Calculated properties

[r2SCAN+rVV10] Cu(001) bonded to rutile-type RuO2(100): work of separation = 1.96 J/m², work of adhesion (at most twice the metal's surface energy) = 1.96 J/m², contact angle = 92 degrees, spacing = 1.47 Å
[HSE06 with r2SCAN's spin-orbit shift] PdS2/MoSTe van der Waals heterostructure: theoretical lower sheet's gap = 1.490 eV, theoretical upper sheet's gap = 2.214 eV